Formula & Symmetry & Case & Functional & Remark & Result \\
\hline
the reaction Ir(CH3)F5* + H* → IrF5* + CH4* on Al/Ir-terminated IrAl(110) & - & - & r²SCAN+rVV10//rev-vdW-DF2 & the same calculation in rev-vdW-DF2 missed its lab check; only an estimate, as no saddle converged & E$_{TS}$ − E$_{IS}$, with the reactants adsorbed separately as the initial state 1.18 eV \\
hexagonal C & No. 194 & graphite-like structure, [2-1-10] tensile loading, zero lateral and shear stresses & optB88-vdW & - & true tensile stress σ at ε = 1% 9.89 GPa; true tensile stress σ at ε = 2.5% 23.7 GPa; true tensile stress σ at ε = 5% 44.3 GPa; true tensile stress σ at ε = 7.5% 61.6 GPa; true tensile stress σ at ε = 10% 76.2 GPa; true tensile stress σ at ε = 12.5% 88.0 GPa \\
Cl_Se point defect in suspended monolayer 1T-ZrSe$_{2}$ & - & - & rev-vdW-DF2 & depends on the cell's size; not checked against measurements & neutral defect formation energy referenced to Cl$_{2}$ gas and solid Se -1.00 eV \\
(NH$_{2}$ + H)/GaN(10-10) (one Ga-NH$_{2}$ bond per top Ga, one N-H bond per top N) & - & - & HSE06 ΔSCF on r²SCAN+rVV10 geometries & its lab check passed, but had no case like this & N 1s core-level binding energy of an interior atom about 6 Å below the surface (relative to vacuum, calibrated against one experimental peak) 401.18 eV \\
non-crystalline Si$_{3}$N$_{4}$ functionalized with NH$_{2}$ at 4.3 groups/nm² and NH at 4.3 groups/nm² & - & Zr atom (bonded to 4 Cl, and to 2 N of the surface) of intact adsorbed ZrCl4, adsorption density 0.86 nm⁻² & r²SCAN ΔSCF on r²SCAN+rVV10 geometries & not checked against measurements; one small patch, and a learned potential made the glass; the surface is metastable, as it has a lower form; less sure, as electrons probably drifted into a level that the hole pulls down; less sure for a transition metal in a compound & Zr 3d5/2 binding energy shift relative to Zr bonded to 4 Cl in gas-phase ZrCl$_{4}$ -3.13 eV; electronic relaxation part of the zirconium 3d5/2 XPS shift, referenced to Zr attached to 4 Cl in ZrCl$_{4}$ vapour -1.43 eV \\
oxygen-deficient La-doped rutile TiO$_{2}$ (2 Ti-site La and 1 O vacancy in 8 f.u.) & - & minimum-energy arrangement among those tried, (110) film, biaxial in-plane strain = -2%, P1, ideal rutile coordinate system with a ≤ b & DFT-LDA & the same calculation in PBEsol on the r2SCAN+rVV10 structure missed its lab check; the rutile cell is probably only metastable; the rutile cell is partly reconstructed; for one orientation of the dopants & aa component of the electronic dielectric tensor 5.05; high-frequency relative permittivity ε$_{∞}$ in the b direction 5.11; high-frequency dielectric constant along c 5.50 \\
argon–strontium neutral-atom pair in isolation & - & zero of energy at infinitely separated atoms, lowest electronic state obtained & scalar-relativistic PBE0 & not checked against measurements & interatomic potential energy U(r) at r = 3.25 Å 0.188 eV; interatomic potential energy U(r) at r = 3.5 Å 0.114 eV; interatomic potential energy U(r) at r = 3.75 Å 0.065 eV; interatomic potential energy U(r) at r = 4 Å 0.033 eV \\
amorphous InGaZnO4 & - & O atom (neighbours Ga at 1.98 Å (which has 5 O), Zn at 2.01 Å (3 O), In at 2.23 Å (6 O), In at 2.23 Å (6 O); 3.23 Å from the defect) at an O vacancy (charge +1; the missing O was bonded to 1 Ga and 3 Zn; nearest metals Zn at 1.8 Å, Zn at 1.9 Å, Zn at 2.6 Å, Ga at 3.0 Å and In at 3.4 Å) & LAK on r²SCAN geometries & a learned potential made the glass; this form is never the stable one in HSE06 & atomic s spin population ρ$_{s}$ in the PAW sphere 0.002 electrons; p contribution to the atom's net spin in its projector augmented-wave (PAW) sphere 0.035 electrons \\
Sc-doped GaN in the planar-constrained layered hexagonal phase (25% overall cation substitution, dopants only in every other (0001) plane) & - & supercell of Ga$_{36}$Sc$_{12}$N$_{48}$, σ$_{ij}$ = 0 for all components & HSE06 on r²SCAN+rVV10 geometries & this method missed its lab check & calculated energy band gap (counting any defect levels) 2.26 eV \\
cubic Al & No. 225 & unsupported 2.99-nm-thick nanosheet with (100) faces, made, number of atomic layers: 15, T: 300 K, transport axis: [001] & PBEsol on rescaled r²SCAN geometries & not checked against measurements & Sharvin conductance per width G$_{Sh}$/W at a Fermi-level offset of -0.2 eV 53.0 G₀/nm; Sharvin conductance per width G$_{Sh}$/W at a Fermi-level offset of -0.1 eV 53.7 G₀/nm; Sharvin conductance per width G$_{Sh}$/W at a Fermi-level offset of +0.1 eV 55.5 G₀/nm; Sharvin conductance per width G$_{Sh}$/W at a Fermi-level offset of +0.2 eV 56.9 G₀/nm \\
InP & - & vacant In site next to an Al-on-In substitution, in the lowest-lying minimum on its diffusion path & HSE06 hybrid DFT & the same calculation in r2SCAN missed its lab check & trace of the relaxation volume tensor for q = -3, E$_{F}$ at the VBM -29.7 Å3; relaxation volume in charge state -3 with the Fermi level at the conduction band minimum -72.3 Å3 \\
tetragonal Ta$_{3}$B$_{2}$ & No. 127 & - & RPBE & not checked against measurements & ballistic conductance per unit area across the (001) plane 0.611 ×10¹⁵ S/m²; ballistic conductance per unit area across the (100) plane 0.451 ×10¹⁵ S/m²; ballistic conductance per unit area across the (110) plane 0.440 ×10¹⁵ S/m²; ballistic conductance per unit area across the (101) plane 0.562 ×10¹⁵ S/m²; ballistic conductance per unit area across the (111) plane 0.534 ×10¹⁵ S/m²; ballistic conductance per area, mean over all planes 0.493 ×10¹⁵ S/m² \\
pristine ruthenium (0001) substrate & - & O atom (bonded to 3 Ru of the surface; one of 2 alike) of reacted RuO4 (split into O2Ru (on Ru) and 2 × O (on Ru)), adsorption density 0.99 nm⁻² & PBEsol ΔSCF on r²SCAN+rVV10 geometries & not checked against measurements; other products may be lower & O 1s binding energy shift relative to O bonded to Ru in gas-phase RuO$_{4}$ (work function of the adsorbate-free surface added) -3.69 eV \\
Si$_{0.5}$Ge$_{0.5}$(100) with Si–OH and Ge–H on every dimer, alternating between the two sides of the row & - & etch step (*Ge)(*GeH)(*Si)Si(OH) + HF(g) + HF(g) → (*GeH)(*Si)SiF(OH) + *GeH + HF(g) (HF breaking the Si-Ge back bond, with a second HF as the proton's relay), attack on the 2.39 Å bond of Si, initial distances to O, Si, Ge and Ge of 1.66, 2.36, 2.39 and 2.47 Å respectively, 1.22 nm² slab cell & HSE06-D3(BJ)//r²SCAN+rVV10 & its k-points omit Γ, so the gap may be too wide; one random arrangement of the alloy & calculated E$_{g}$ of the thin slab before reaction, surface states included 1.89 eV; slab HOMO energy vs. vacuum before the reaction step -4.99 eV; vacuum-referenced lowest unoccupied eigenvalue of the slab prior to the step -3.10 eV; calculated band gap of the thin slab at the transition state, including surface states 1.95 eV; calculated band gap E$_{g}$ of the thin slab after reaction (surface states included, any gas-phase product removed) 2.04 eV; position of the slab's highest occupied electronic level after the step and loss of any gaseous product (vacuum level set to zero) -5.16 eV \\
added indium atom in amorphous silicon oxycarbide with 9% C and no H & - & averaged over the lowest-energy site in each cell & HSE06 on r²SCAN geometries & not checked against measurements; the glass is a bond-switching model; a charge between them is left out, as it didn't stay on the guest & (3+/+) thermodynamic transition level above the valence band edge 0.27 eV \\
clean (111) surface of copper & - & inhibitor layer of 3-hexyne (bound by hexyne → C6H9* + ½ H2), 1.48 nm² periodic slab, molecular surface concentration 0.7 nm⁻² & r²SCAN+rVV10 & - & mean d(C-Cu) of the bonds to the surface 2.14 Å; mean Bader charge summed over the atoms of a molecule's largest adsorbed fragment -0.51 e; Δμ per cell vs. the uninhibited surface (positive for positive end outward) 0.58 e Å \\